Computed values

Q: What does a mean-field microkinetic model on rev-vdW-DF2 (worse than guessing on published processes) give for thermal ALD cycle [RhCl(PF₃)₂]2/purge/HI/purge/H₂/purge for Rh growth on Rh(111) (doses: 10 Pa for 2 s then 100 Pa for 10 s then 100 Pa for 10 s, with 5 s purges) (remark: this model missed its lab check; by-products leave only because the model's crowding weakens their binding; self-limited growth, with solid Rh2P favoured; not yet steady)?
A: The net GPC (Rh, 300 °C) is 2.9 atoms/nm².